Computed values

monoclinic Sc$_2$Sb$_2$Se$_3$Te$_3$ (space group #8) / PBE+D3(BJ) / hole mass (harmonic mean over directions): 0.683 m_e
δ-TiH$_2$ / RPBE (remark: doubtful: it includes the strain energy of another functional's geometry) / formation energy: -0.40 eV/atom; vs measured: formation enthalpy -144 kJ/mol (cubic, 298 K)
trigonal LaScO$_3$ (space group #156) / GGA-PBE / mean electron effective mass: 1.04 m_e
cubic CsLiCrO$_4$ (space group #216) / HSEsol / computed smallest direct gap: 4.219 eV
K3Cl2I (space group P-6m2) / r²SCAN / mean electron effective mass: 0.43 m_e
cubic K$_2$TaBiO$_6$ (space group #225) / GGA-PBEsol / shear modulus (Hill average): 101.4 GPa / Young's modulus (Hill average): 248.9 GPa / elastic constant C11: 348.4 GPa / elastic constant C12: 54.02 GPa / elastic constant C44: 78.71 GPa
rhombohedral MgScAlO$_4$ (space group #160), under biaxial strain of +0.5% in the (0001) plane / GGA-PBE / strain normal to the (0001) plane: -0.428 %
triclinic Cd$_3$Br$_4$Cl$_2$ (space group #2), -3.6% biaxial strain parallel to (100), zero out-of-plane strain / r2SCAN+D3(BJ) (remark: doubtful) / hole mass (harmonic mean over directions): 1.141 m_e